First-principles data

[HSE] orthorhombic NaInOSe in #26: calculated energy band gap = 2.68 eV